{"compound": "ScRh2CoB", "space_group": "P4/mmm", "method": "PET-OMat-S (machine-learned potential)", "remark": "without LO-TO splitting", "highest optical phonon frequency at Γ [cm^-1]": 599}
{"compound": "Ga2Sb2Se3Te3", "space_group": "Imm2", "method": "PET-MAD-S 1.6 (machine-learned potential)", "remark": "doubtful: it relaxed to a cell whose proportions differ from the given one's by over 8%; without LO-TO splitting", "highest optical phonon frequency at Γ [cm^-1]": 193}
{"compound": "Zn7Ir", "space_group": "Fm-3m", "method": "PBEsol", "remark": "without LO-TO splitting", "highest optical phonon frequency at Γ [cm^-1]": 226}
{"compound": "Pd7CoB4", "space_group": "Amm2", "method": "PET-OMat-S (machine-learned potential)", "remark": "without LO-TO splitting", "highest optical phonon frequency at Γ [cm^-1]": 440}
{"compound": "AlFe3Nb2", "space_group": "P4/mmm", "method": "PET-OMat-S (machine-learned potential)", "remark": "without LO-TO splitting", "highest optical phonon frequency at Γ [cm^-1]": 359}
{"compound": "C2H2BClF3N", "space_group": "P-1", "system": "under an applied pressure of 1.5 GPa", "method": "rVV10", "remark": "without LO-TO splitting", "highest optical phonon frequency at Γ [cm^-1]": 3078}
{"compound": "Pt2CoGe4", "space_group": "C2/m", "method": "MACE-MPA-0 (machine-learned potential)", "remark": "without LO-TO splitting", "highest optical phonon frequency at Γ [cm^-1]": 225}
{"compound": "Co4Fe3Ge2", "space_group": "P-3m1", "method": "SevenNet-l3i5 (machine-learned potential)", "remark": "without LO-TO splitting", "highest optical phonon frequency at Γ [cm^-1]": 241}